DFT results

Formula & System & Theory & Remark & Distance from the attacked Si to the leaving O [Å] & Distance from the attacked Si to the molecule's attacking H [Å] & Distance from the molecule's attacking H to the transferred H [Å] & Distance from the leaving O to the transferred H [Å] \\
\hline
vitreous MgSiO$_{3}$ & reaction Si-O + H2 → Si-H + H-O of one molecule with one Si-O bond, initial state, molecule next to a typical 1.68 Å bond, attacked Si [4 O], leaving O [2 Si, 1 Mg, 90° and 154° to the bond] & r2SCAN+rVV10 & a learned potential made the glass & 1.68 & 3.50 & 0.75 & 3.85 \\